Computed values

gas-phase ion-pair formation e⁻ + SbCl2(NEtMe) → SbCl2⁻ + NEtMe⁺ (rearranged) + e⁻ by r²SCAN-D4//ωB97X-D3(BJ) (remark: not checked against measurements; a ground state's spin is unsure) -> 0 K thermochemical limit for the reaction 5.80 eV
magnesia (Fm3̄m), Ni on the Mg site, charge -1, spin 1/2, about D2h symmetry, nucleus: O with 5 Mg at 1.98 to 2.08 Å and 1 Ni at 2.26 Å, 2.26 Å from the atom with the most spin, mean of 2 alike by HSE06 -> ¹⁷O A-tensor eigenvalue of smallest magnitude -1.89 MHz, intermediate-magnitude principal value of the ¹⁷O hyperfine tensor -2.10 MHz, ¹⁷O HFC principal value Aii (greatest in magnitude) -7.55 MHz, A_iso^core(¹⁷O) 0.60 MHz